First-principles data

Calculations on interfacial O at coincident Mo(110)/w-AlN(000-1) (N-terminated) (most stable site, one solute atom per 0.84 nm², matched at 6:5 surface cells, rotated by 19.5°, AlN strained by 1.4% and -0.6%) with r²SCAN (remark: an idealized interface, with no sites tried inside the AlN; a lower, rearranged form isn't counted) yield a Voronoi volume of the O solute of 13.0 Å³.